Task: estimate the PBEsol ΔSCF on r2SCAN+rVV10 geometries result for a surface Zn atom (bonded to 3 O, and to Cl of the adsorbate; 1.3 Å below the adsorbate-free surface's top heavy atom) beside the adsorbed product of the step O-H* + GaCl3 → O-GaCl2* + HCl on hydroxylated (0001) surface of wurtzite ZnO with 5.6 bridging OH groups per nm² (adsorbed at an areal density of 0.92/nm²) (remark: its lab check passed, but had no case like this; the slab has an unscreened polarization field; the slab's own field lowers the top's lines by roughly 0.2 eV against the substrate's; its calibration, in a metal, may not carry over; the product may have lower forms).
Answer: Zn 2p3/2 binding energy (referenced to the vacuum level of the adsorbate-free surface, calibrated to one measured line) 1024.63 eV